DFT results

r2SCAN predicts that an O atom (bonded to 2 In and 1 Ga; 2.70 Å from the defect) at an O vacancy holding two H (charge 0; as two H on metals; the missing O was bonded to 2 Ga and 2 Zn; nearest metals Ga at 1.8 Å, Zn at 2.1 Å, Ga at 2.7 Å, Zn at 2.7 Å and Zn at 3.6 Å) in reduced-density amorphous InGaZnO₄ (ρ = 5.24 g cm⁻³) (remark: not checked against measurements; a learned potential made the glass; includes a lasting rearrangement of the glass; with the core hole its sign may differ) has an initial-state ΔBE(O 1s) vs. the O mean in the defect-free film of -0.18 eV and an initial-state O 1s core-level binding energy shift relative to the same atom in the defect-free structure of -0.15 eV. r2SCAN gives an O atom (bonded to 2 Ga and 1 Zn; 3.09 Å from the defect) at an O vacancy (charge +2; the missing O was bonded to 2 In and 1 Ga; nearest metals Ga at 2.0 Å, Ga at 2.4 Å, In at 2.4 Å, In at 3.0 Å and Ga at 3.0 Å) in non-crystalline In–Ga–Zn oxide with [In]:[Ga]:[Zn] = 1:3:2 (remark: not checked against measurements; a learned potential made the glass; includes a lasting rearrangement of the glass; without the cell's charged background, about 0.2 eV higher per unit of positive charge; with the core hole its sign may differ) an initial-state ΔBE(O 1s) vs. the O mean in the defect-free film of 0.54 eV and an initial-state O 1s core-level binding energy shift relative to the same atom in the defect-free structure of 0.20 eV. r2SCAN gives an O atom (bonded to 3 In; 2.85 Å from the defect) at an O vacancy (charge +2; the missing O was bonded to 2 In, 1 Ga and 1 Zn; nearest metals Zn at 2.1 Å, In at 2.5 Å, In at 2.5 Å, Ga at 2.7 Å and In at 3.5 Å) in non-crystalline In–Ga–Zn oxide with [In]:[Ga]:[Zn] = 3:1:1 (remark: not checked against measurements; a learned potential made the glass; includes a lasting rearrangement of the glass; without the cell's charged background, about 0.2 eV higher per unit of positive charge; with the core hole its sign may differ) an initial-state ΔBE(O 1s) vs. the O mean in the defect-free film of 0.00 eV and an initial-state O 1s core-level binding energy shift relative to the same atom in the defect-free structure of 0.49 eV. r2SCAN gives an O atom (bonded to 2 Ga and 1 Zn; 3.09 Å from the defect) at an O vacancy (charge 0; the missing O was bonded to 1 Ga and 3 Zn; nearest metals Zn at 1.5 Å, Ga at 1.7 Å, Zn at 1.8 Å, Zn at 2.5 Å and Ga at 3.3 Å) in amorphous Ga-Zn-O with Ga:Zn = 1:1 (remark: not checked against measurements; a learned potential made the glass; with the core hole its sign may differ) an initial-state ΔBE(O 1s) vs. the O mean in the defect-free film of -0.45 eV and an initial-state O 1s core-level binding energy shift relative to the same atom in the defect-free structure of -0.28 eV. r2SCAN predicts that an O atom (bonded to 1 In, 1 Ga and 2 Zn; 3.54 Å from the defect) at interstitial H (charge +1; as a hydroxyl; nearest metals Zn at 2.4 Å, Zn at 2.4 Å, In at 2.7 Å, In at 2.8 Å and In at 2.8 Å) in non-crystalline In–Ga–Zn oxide with [In]:[Ga]:[Zn] = 2:1:3 (remark: not checked against measurements; a learned potential made the glass; without the cell's charged background, about 0.2 eV higher per unit of positive charge; with the core hole its sign may differ) has an initial-state ΔBE(O 1s) vs. the O mean in the defect-free film of 0.13 eV and an initial-state O 1s core-level binding energy shift relative to the same atom in the defect-free structure of 0.22 eV. r2SCAN gives an O atom (bonded to 2 Ga and 1 Zn; 3.01 Å from the defect) at interstitial H (charge +1; as a hydroxyl; nearest metals Ga at 2.4 Å, Ga at 2.6 Å, In at 2.8 Å, Zn at 3.1 Å and In at 3.3 Å) in amorphous In-Ga-Zn oxide (In:Ga:Zn = 1:1:2) (remark: not checked against measurements; a learned potential made the glass; without the cell's charged background, about 0.2 eV higher per unit of positive charge; with the core hole its sign may differ) an initial-state ΔBE(O 1s) vs. the O mean in the defect-free film of 0.15 eV and an initial-state O 1s core-level binding energy shift relative to the same atom in the defect-free structure of -0.02 eV. r2SCAN gives an O atom (bonded to 1 In and 4 Zn; to 1 In and 3 Zn without the defect; 3.77 Å from the defect) at interstitial H (charge +1; as a hydroxyl; nearest metals Zn at 2.5 Å, Zn at 2.5 Å, In at 2.7 Å, In at 2.9 Å and Zn at 3.1 Å) in amorphous In-Zn-O with In:Zn = 1:2 (remark: not checked against measurements; a learned potential made the glass; includes a lasting rearrangement of the glass; without the cell's charged background, about 0.2 eV higher per unit of positive charge; with the core hole its sign may differ) an initial-state ΔBE(O 1s) vs. the O mean in the defect-free film of 0.27 eV and an initial-state O 1s core-level binding energy shift relative to the same atom in the defect-free structure of 0.36 eV. r2SCAN gives an O atom (bonded to 3 In; 2.90 Å from the defect) at interstitial H (charge -1; as a hydroxyl; nearest metals In at 2.4 Å, In at 2.5 Å, In at 2.6 Å, In at 2.7 Å and In at 2.9 Å) in non-crystalline In–Ga–Zn oxide with [In]:[Ga]:[Zn] = 10:1:1 (remark: not checked against measurements; a learned potential made the glass; the structure isn't a minimum in HSE06; it may ionize in a larger cell; metals trap two of the electrons, and in HSE06 such forms are almost never as stable as charge +1; includes a lasting rearrangement of the glass; without the cell's charged background, about 0.2 eV higher per unit of positive charge; with the core hole its sign may differ) an initial-state ΔBE(O 1s) vs. the O mean in the defect-free film of 0.04 eV and an initial-state O 1s core-level binding energy shift relative to the same atom in the defect-free structure of 0.06 eV.